Al$_4$Ni$_3$Ru$_2$Ti(1 1 0) (P4mm), film thickness 8.4 Å; MS-B86bl; calculated E$_g$: 0.00 eV
Bi$_2$PbPo$_4$ (R$\bar{3}$m), 2D sheet, 2L; HISS; calculated E$_g$: 0.62 eV